Na$_2$Ti$_4$O$_9$ (sodium tetratitanate) in P2$_1$/m, monoclinic
functional: r2SCAN
shear modulus: 31 GPa
Young's modulus: 82 GPa

FePd2 in I4/mmm
functional: r2SCAN
shear modulus: 62 GPa
Young's modulus: 168 GPa

Hf9N8Te8 in Pmm2
functional: r2SCAN
shear modulus: 35 GPa
Young's modulus: 82 GPa

LiInSeS in C2/m, monoclinic
functional: r2SCAN+rVV10
shear modulus: 14 GPa
Young's modulus: 36 GPa

Na$_3$InSb$_2$ in Ibam, orthorhombic
functional: r2SCAN+rVV10
shear modulus: 11 GPa
Young's modulus: 28 GPa

LaFe$_2$P$_2$ in I4/mmm, tetragonal
functional: PBEsol
shear modulus: 84 GPa
Young's modulus: 209 GPa

NbCoSi2 in Pbam
functional: r2SCAN
shear modulus: 130 GPa
Young's modulus: 324 GPa

InSnBr$_3$ in Pnma, orthorhombic
functional: r2SCAN
shear modulus: 7 GPa
Young's modulus: 19 GPa

Ba$_4$CuNiTi$_2$O$_{12}$ in C2/m, monoclinic
functional: r2SCAN
shear modulus: 62 GPa
Young's modulus: 159 GPa

SbP$_4$O$_{12}$ in P$\bar{1}$, triclinic
functional: r2SCAN+rVV10
shear modulus: 18 GPa
Young's modulus: 47 GPa

V$_2$W$_8$Mo$_2$O$_{35}$ in P1, triclinic
functional: r2SCAN+rVV10
shear modulus: 31 GPa
Young's modulus: 76 GPa

Mg$_5$InGa$_6$Al$_3$Te$_{20}$ in C2, monoclinic
functional: r2SCAN
shear modulus: 16 GPa
Young's modulus: 41 GPa

BaMn4FeGaAs2 in P4/mmm
functional: r2SCAN
shear modulus: 40 GPa
Young's modulus: 101 GPa

ZnWN$_2$ in R3m, rhombohedral
functional: r2SCAN
shear modulus: 125 GPa
Young's modulus: 326 GPa

LuPt$_7$ in Fm$\bar{3}$m, cubic
functional: r2SCAN
shear modulus: 66 GPa
Young's modulus: 180 GPa

RbTl$_2$I$_3$ in P$\bar{3}$m1, trigonal
functional: r2SCAN
shear modulus: 8 GPa
Young's modulus: 20 GPa

Na$_2$PaBr$_6$ in Pnnm, orthorhombic
functional: r2SCAN+rVV10
shear modulus: 8 GPa
Young's modulus: 21 GPa

Zr$_5$Ge$_3$ in Pnma, orthorhombic
functional: r2SCAN
shear modulus: 73 GPa
Young's modulus: 183 GPa

Hf$_6$Nb$_2$C$_7$ in Fm$\bar{3}$m, cubic
functional: r2SCAN
shear modulus: 172 GPa
Young's modulus: 416 GPa

Rb3Ta3W13S32 in P-6
functional: r2SCAN
shear modulus: 21 GPa
Young's modulus: 53 GPa

TiZn$_2$Al in P4/mmm, tetragonal
functional: r2SCAN
shear modulus: 81 GPa
Young's modulus: 198 GPa

Pt$_2$InGa in P2$_1$/m, monoclinic
functional: r2SCAN
shear modulus: 41 GPa
Young's modulus: 112 GPa

CaMgGaTaO$_6$ in Pc, monoclinic
functional: r2SCAN
shear modulus: 95 GPa
Young's modulus: 242 GPa

H$_2$BPO$_5$ in P1, triclinic
functional: r2SCAN+rVV10
shear modulus: 37 GPa
Young's modulus: 87 GPa